First-principles data

| formula | symmetry | functional | E$_{form}$ [eV per atom] |
|---|---|---|---|
| Nb4Co4Si7 | I4/mmm | r2SCAN meta-GGA | -0.64 |
| HfTi$_{2}$V | P4/mmm, #123 | r2SCAN meta-GGA | 0.03 |
| La$_{2}$LuRhO$_{6}$ | P2$_{1}$/c, #14 | r2SCAN meta-GGA | -3.07 |
| Li$_{2}$MgMnF$_{6}$ | R3, #146 | r2SCAN+U | -3.29 |
| MnCuAu | I4mm | r2SCAN meta-GGA | -0.19 |
| Ta$_{2}$P$_{3}$Se$_{8}$ | Pbam, #55 | r2SCAN+rVV10 | -0.38 |
| FeZn$_{6}$ | Fm-3m, #225 | r2SCAN meta-GGA | 0.01 |
| Ca$_{6}$Te$_{5}$Se | C2/m, #12 | r2SCAN+rVV10 | -1.98 |
| Li$_{3}$Ni$_{4}$Ge$_{4}$ | I-43m, #217 | r2SCAN meta-GGA | -0.32 |
| EuMgRuH$_{6}$ | F-43m, #216 | r2SCAN meta-GGA | -0.50 |
| Mn$_{3}$AsO$_{8}$ | P6$_{3}$mc, #186 | r2SCAN+U | -1.67 |
| HfZr$_{2}$Co$_{4}$As$_{4}$ | Pm, #6 | r2SCAN meta-GGA | -0.67 |
| Cs2Sr2USe6 | C2/m | r2SCAN+rVV10 | -1.70 |
| ordered Rb$_{0.5}$Na$_{2.5}$P | Immm, #71 | r2SCAN+rVV10 | -0.40 |
| CdHfSiO5 | C2/c | r2SCAN meta-GGA | -2.88 |
| YCuAl$_{2}$ | R-3m, #166 | r2SCAN meta-GGA | -0.50 |
| Cr3Ti(PO4)6 | P1 | r2SCAN+U | -2.29 |
| Sr$_{5}$Zn$_{6}$ | Cmmm, #65 | r2SCAN meta-GGA | -0.21 |
| Cs2RbMgCl5 | Immm | r2SCAN+rVV10 | -2.29 |
| BaPdSn | P2$_{1}$3, #198 | r2SCAN meta-GGA | -0.81 |
| C$_{16}$H$_{14}$N$_{8}$S$_{2}$ | P2$_{1}$/c, #14 | r2SCAN+rVV10 | 0.10 |
| Sc$_{2}$HfRh$_{3}$Si$_{3}$ | Amm2, #38 | r2SCAN meta-GGA | -1.13 |
| MgHf$_{4}$Se$_{8}$ | C2/m, #12 | r2SCAN meta-GGA | -1.50 |
| Tl$_{7}$Sb$_{2}$ | Im-3m, #229 | r2SCAN+rVV10 | -0.02 |